First-principles data

compound & case & theory & remark & NQCC C_Q for ¹⁷O [MHz] \\
\hline
glassy InGaZnO₄ & O atom (bonded to 1 In, 1 Ga and 1 Zn; 2.49 Å from the defect) at interstitial H (charge -1; as a hydroxyl; nearest metals Zn at 2.6 Å, Zn at 2.7 Å, In at 2.7 Å, Ga at 3.1 Å and Ga at 3.3 Å) & HSE06 on r2SCAN geometries & such values missed their lab check; a learned potential made the glass; metals trap two of the electrons, and in HSE06 such forms are almost never as stable as charge +1; includes a lasting rearrangement of the glass & -5.09 \\